PBE+D3 run on tetragonal calcium lead tin fluoride (Ca₂PbSnF₈) (P4mm) (remark: doubtful: it includes the strain energy of another functional's geometry) finished: enthalpy of formation = -3.02 eV/atom
DFT-PBE run on orthorhombic Tm₄Pr₂Co₂Sn intermetallic (Immm) finished: enthalpy of formation = -0.29 eV/atom